Calculated properties

Ga-Zn-O in the amorphous phase (Ga:Zn at. ratio 1:2), Zn atom (bonded to 4 O; 2.83 Å from the defect) at interstitial H (charge -1; as a hydroxyl; nearest metals Zn at 2.5 Å, Ga at 2.5 Å, Zn at 2.6 Å, Ga at 2.7 Å and Zn at 2.8 Å) by DFT-r2SCAN (remark: not checked against measurements; a learned potential made the glass; it may ionize in a larger cell; metals trap two of the electrons, and in HSE06 such forms are almost never as stable as charge +1; without the cell's charged background, about 0.2 eV higher per unit of positive charge; with the core hole its sign may differ) => initial-state Zn 1s binding-energy shift (relative to its element's mean in the defect-free film) 0.14 eV, initial-state Zn 1s binding-energy shift (relative to the same atom without the defect) -0.41 eV
zinc-blende GaAs (F-43m), Se on As's site next to a vacancy of Ga, charge 0, spin 1, about Cs symmetry, nucleus: As with 4 Ga at 2.45 to 2.47 Å, 4.08 Å from the atom with the most spin, mean of 2 alike by DFT-HSE06 (remark: the ground state is unsure; the isotropic part lacks core polarization; in a test radical the isotropic part was over 25% off the all-electron value) => principal ⁷⁵As hyperfine value (smallest in size) -0.29 MHz, principal ⁷⁵As hyperfine value (middle in size) -0.80 MHz, principal ⁷⁵As hyperfine value (largest in size) 26.9 MHz
InAl3P4 (P-43m), sodium dopant on an aluminum site, ordered phase of the alloy by DFT-HSE06 => distance from the Na atom to its nearest neighbour, Al (charge +4) 2.59 Å, displacement of the Na atom from the lattice site (charge +4) 2.51 Å, distance from the Na atom to its nearest neighbour, P (charge +1) 2.73 Å, displacement of the Na atom from the lattice site (charge +1) 0.22 Å, distance from the Na atom to its nearest neighbour, P (charge 0) 2.65 Å, displacement of the Na atom from the lattice site (charge 0) 0.21 Å
the gas-phase ligand exchange SiBr4 + SiH2Cl2 → SiHBr3 + SiHBrCl2 by transition-state theory with Eckart tunneling on ωB97M-V//ωB97X-D3(BJ) (remark: not checked against measurements) => log10 of the rate constant in cm³ molecule⁻¹ s⁻¹ (100 °C, high-pressure limit) -40.5, log10 of the rate constant in cm³ molecule⁻¹ s⁻¹ (200 °C, high-pressure limit) -35.1, log10 of the rate constant in cm³ molecule⁻¹ s⁻¹ (300 °C, high-pressure limit) -31.6, log10 of the rate constant in cm³ molecule⁻¹ s⁻¹ (400 °C, high-pressure limit) -29.1
substitutional N on the Si site with added H near the Si4O5N2/Si(001) interface, located in Si, interface 1 at a distance of 2.1 Å by DFT-HSE06 (remark: one site in one model; includes a wider rearrangement of the stack; the defect moves or rebonds away from this site; its rebonding leaves an atom further out short of a bond; its depth differs with its charge; not checked against measurements) => binding energy (positive if bound) relative to a free H atom (charge -1 before and after) 2.11 eV
amorphous In-Zn oxide (In:Zn = 5:1), O atom (bonded to 2 In and 1 Zn; 3.63 Å from the defect) at an O vacancy holding two H (charge 0; as two H on metals; the missing O was bonded to 3 In; nearest metals In at 2.0 Å, In at 2.3 Å, In at 2.5 Å, Zn at 2.9 Å and In at 3.4 Å) by LAK on r²SCAN geometries (remark: such values missed their lab check; a learned potential made the glass) => quadrupole coupling C_Q of ¹⁷O 3.30 MHz
wurtzite zinc oxide (P63mc), complex formed by a silver dopant on a zinc site and a sulfur dopant on an oxygen site, charge 0, spin 1/2, about C3v symmetry, nucleus: Zn with 3 O at 1.95 to 1.96 Å and 1 S at 2.27 Å, 3.78 Å from the atom with the most spin, mean of 3 alike by DD-PBE0 on HSE06 geometries => quadrupole coupling eQVzz/h of ⁶⁷Zn 13.1 MHz, net spin on the atom (in its Voronoi cell) 0.008 electrons
MgO (Fm-3m), Cu on Mg's site, charge 0, spin 1/2, about D4h symmetry, nucleus: Mg with 6 O at 2.06 to 2.11 Å, 4.22 Å from the atom with the most spin, mean of 4 alike by DFT-HSE06 => quadrupole coupling eQVzz/h of ²⁵Mg -1.87 MHz, field-gradient asymmetry η 0.14, net spin on the atom (in its Voronoi cell) 0.001 electrons